Computed values

According to HISS, rhombohedral AgAsO$_{3}$ (R$\bar{3}$, no. 148) has a calculated smallest direct gap of 2.972 eV.
According to LDA, monoclinic Sc$_{5}$RbTe$_{4}$Se$_{4}$ (Cm, no. 8) (remark: doubtful: it includes the strain energy of another functional's geometry) has an energy of formation of -1.53 eV/atom.